DFT results

SCAN+rVV10 run on Al₂Ti₄O₁₁ [P1̄] (remark: doubtful) finished: average electron effective mass = 2.77 m_0
PBEsol run on Na₂H₆GeO₆ [R3̄] finished: average electron effective mass = 0.39 m_0
AK13 run on Cs₂SeI₄ [I4/mmm] finished: average electron effective mass = 1.27 m_0
r2SCAN run on KHBr₂ [R3̄m] finished: average electron effective mass = 0.44 m_0